Computed values

Crystal & Space group & System & Method & Remark & Surface energy per unit area [J/m^2] \\
\hline
VMn2Si & Fm-3m & (110) surface, 7.9 Å film & DFT (PBE) & doubtful: it includes the strain energy of another functional's geometry & 2.65 \\